DFT results

crystal	space group	system	theory	remark	⁹⁹Tc Fermi-contact hyperfine constant [MHz]	⁹⁹Tc dipolar hyperfine constant b (A∥ = a + 2b) [MHz]
alpha-Al<sub>2</sub>O<sub>3</sub>	No. 167	Tc substituting for Al, charge -1, spin 1/2, about C3 symmetry, nucleus: Tc with 6 O at 2.07 to 2.10 Å, part of the defect and with the most spin	DD-PBE0 on HSE06 geometries	transition-metal guests' couplings missed their lab check; the orbital term is left out, and may be large	-375	111
rutile SnO<sub>2</sub>	-	Tc substituting for Sn, charge +1, spin 1, about C2h symmetry, nucleus: Tc with 6 O at 1.94 to 1.99 Å, part of the defect and with the most spin	DD-PBE0 on HSE06 geometries	transition-metal guests' couplings missed their lab check; the orbital term is left out, and may be large	-317	60.4
bixbyite In<sub>2</sub>O<sub>3</sub>	No. 206	Tc substituting for In, charge +2, spin 1, on the In site with 6 O at a mean 2.19 Å, about C2 symmetry, nucleus: Tc with 6 O at 1.90 to 2.13 Å, part of the defect and with the most spin	DFT-HSE06	transition-metal guests' couplings missed their lab check; the orbital term is left out, and may be large	-319	44.4